DFT results

formula & case & functional & remark & nuclear quadrupole coupling constant C_Q of ⁶⁷Zn [MHz] \\
\hline
a-InGaZnO4 & Zn atom (bonded to 4 O; 3.66 Å from the defect) at an O vacancy with one H 4.0 Å away (charge -1; as H on metal; the missing O was bonded to 1 In, 1 Ga and 1 Zn; the metals nearest to the vacant site are Ga at 1.4 Å, In at 1.7 Å, Zn at 2.2 Å, Zn at 3.3 Å and In at 3.5 Å) & LAK on r2SCAN geometries & such values missed their lab check; a learned potential made the glass; metals trap two of the electrons, and in HSE06 such forms are almost never as stable as charge +1 & -23.2 \\